According to r2SCAN+rVV10, Ba2ZnBi2 in Ibam (at 300 K) has a frequency at 50% cumulative lattice thermal conductivity for 100 nm grains of 34 cm⁻¹ and a frequency at 90% cumulative lattice thermal conductivity for 100 nm grains of 72 cm⁻¹. According to r2SCAN, Ba3MgIr2O9 in P-3m1 (T/K = 600) has a frequency at 50% cumulative lattice thermal conductivity for 100 nm grains of 74 cm⁻¹ and a frequency at 90% cumulative lattice thermal conductivity for 100 nm grains of 187 cm⁻¹. According to r2SCAN, Ca5In2P6 in Pbam (at 600 K) has a frequency at 50% cumulative lattice thermal conductivity for 100 nm grains of 57 cm⁻¹ and a frequency at 90% cumulative lattice thermal conductivity for 100 nm grains of 164 cm⁻¹. At the r2SCAN level, Ca3Zn3Te2O12 garnet (T/K = 600) shows a frequency at 50% cumulative lattice thermal conductivity for 100 nm grains of 53 cm⁻¹ and a frequency at 90% cumulative lattice thermal conductivity for 100 nm grains of 136 cm⁻¹.